1. Si(100)-(2×1):H with one H per dimer atom, reaction Si-H* + Mo(NMe2)4 → Si-Mo(NMe2)3* + HNMe2 (Mo(NMe2)4 = tetrakis(dimethylamido)molybdenum), surface cell area 1.18 nm²: rev-vdW-DF2//r2SCAN+rVV10 (remark: r2SCAN+rVV10 missed its lab check on barriers; a higher saddle may lie on the way; an electron probably moves on adsorption) activation barrier from the adsorbed state 0.71 eV
2. α-quartz SiO2(10-10) with 7.6 vicinal silanols per nm², etch step (*O)3Si(OH) + HF(g) → (*O)3SiF + H2O(g) (HF replacing OH, with a neighbouring group of the surface as the proton's relay), cell area 1.31 nm²: r2SCAN+rVV10 (remark: this method missed its lab check on barriers; a higher saddle may lie on the way) activation energy from the adsorbed state 1.54 eV, barrier height relative to the separated reactants 0.86 eV, backward activation energy E_a,b (adsorbed products as reference) 1.30 eV, largest forward energy span between any two states of the reaction profile, including desorption 1.54 eV